DFT results

- ScZrFeNi in P4mm, no. 99: r2SCAN imaginary part of the interband dielectric function at 0.5 eV 38, imaginary part of the interband dielectric function at 0.75 eV 35, imaginary part of the interband dielectric function at 1 eV 29, imaginary part of the interband dielectric function at 1.25 eV 28, imaginary part of the interband dielectric function at 1.5 eV 23, imaginary part of the interband dielectric function at 2 eV 16
- Pd₈Ge₂Sb in C2/m, no. 12: r2SCAN imaginary part of the interband dielectric function at 3 eV 10, imaginary part of the interband dielectric function at 5 eV 6.4
- TiTaAl in Pnma, no. 62: r2SCAN imaginary part of the interband dielectric function at 0.5 eV 50, imaginary part of the interband dielectric function at 0.75 eV 48, imaginary part of the interband dielectric function at 1 eV 41, imaginary part of the interband dielectric function at 1.25 eV 35, imaginary part of the interband dielectric function at 1.5 eV 28, imaginary part of the interband dielectric function at 2 eV 25
- RhNb₄S₈ in P6₃/mmc, no. 194: r2SCAN imaginary part of the interband dielectric function at 3 eV 12, imaginary part of the interband dielectric function at 5 eV 12
- Cu₂GeSiAs₄ in I-4, no. 82: r2SCAN imaginary part of the interband dielectric function at 0.5 eV 37, imaginary part of the interband dielectric function at 0.75 eV 22, imaginary part of the interband dielectric function at 1 eV 17, imaginary part of the interband dielectric function at 1.25 eV 9.4, imaginary part of the interband dielectric function at 1.5 eV 9.6, imaginary part of the interband dielectric function at 2 eV 5.2
- Mg₆Ag₅Ga in Cmmm, no. 65: r2SCAN imaginary part of the interband dielectric function at 3 eV 4.1, imaginary part of the interband dielectric function at 5 eV 2.2
- LaMgZnGe2 in I-4m2: r2SCAN imaginary part of the interband dielectric function at 0.5 eV 29, imaginary part of the interband dielectric function at 0.75 eV 23, imaginary part of the interband dielectric function at 1 eV 22, imaginary part of the interband dielectric function at 1.25 eV 19, imaginary part of the interband dielectric function at 1.5 eV 17, imaginary part of the interband dielectric function at 2 eV 24
- CoInSn2Te in P4/mmm: r²SCAN+rVV10 imaginary part of the interband dielectric function at 3 eV 25, imaginary part of the interband dielectric function at 5 eV 5.9
- Pd₃BiSb in C2/m, no. 12: r2SCAN imaginary part of the interband dielectric function at 0.5 eV 96, imaginary part of the interband dielectric function at 0.75 eV 58, imaginary part of the interband dielectric function at 1 eV 40, imaginary part of the interband dielectric function at 1.25 eV 29, imaginary part of the interband dielectric function at 1.5 eV 22, imaginary part of the interband dielectric function at 2 eV 16
- Ba₂AuZn₃Sn₄ in P-4m2, no. 115: r2SCAN imaginary part of the interband dielectric function at 0.5 eV 88, imaginary part of the interband dielectric function at 0.75 eV 35, imaginary part of the interband dielectric function at 1 eV 20, imaginary part of the interband dielectric function at 1.25 eV 11, imaginary part of the interband dielectric function at 1.5 eV 13, imaginary part of the interband dielectric function at 2 eV 21
- SrMg₉In₃ in C2/m, no. 12: r2SCAN imaginary part of the interband dielectric function at 3 eV 6.4, imaginary part of the interband dielectric function at 5 eV 1.5
- Ti₂CrPt in P4/mmm, no. 123: r2SCAN imaginary part of the interband dielectric function at 3 eV 20, imaginary part of the interband dielectric function at 5 eV 11
- Ce8Re13B12 in R-3m: r2SCAN imaginary part of the interband dielectric function at 0.5 eV 78, imaginary part of the interband dielectric function at 0.75 eV 50, imaginary part of the interband dielectric function at 1 eV 41, imaginary part of the interband dielectric function at 1.25 eV 38, imaginary part of the interband dielectric function at 1.5 eV 34, imaginary part of the interband dielectric function at 2 eV 26
- NbMn₂Ni₉ in P4/mmm, no. 123: r2SCAN imaginary part of the interband dielectric function at 3 eV 21, imaginary part of the interband dielectric function at 5 eV 6.9
- HfPdGa₂ in P4/mmm, no. 123: r2SCAN imaginary part of the interband dielectric function at 0.5 eV 26, imaginary part of the interband dielectric function at 0.75 eV 41, imaginary part of the interband dielectric function at 1 eV 32, imaginary part of the interband dielectric function at 1.25 eV 22, imaginary part of the interband dielectric function at 1.5 eV 19, imaginary part of the interband dielectric function at 2 eV 17
- Zr₅CuSn₃ in P6₃/mcm, no. 193: r2SCAN imaginary part of the interband dielectric function at 3 eV 13, imaginary part of the interband dielectric function at 5 eV 11